Computed values

Calculations on trigonal LiSmAu$_{2}$P$_{2}$ in P-3m1 with PET-OMat-S (machine-learned potential) (remark: without LO-TO splitting) yield a top zone-centre optical mode of 261 1/cm.

With r²SCAN+D3(BJ), we obtain for hexagonal SiHBr$_{3}$ in P6$_{3}$ (under 2 GPa) (remark: without LO-TO splitting) a top zone-centre optical mode of 2356 1/cm.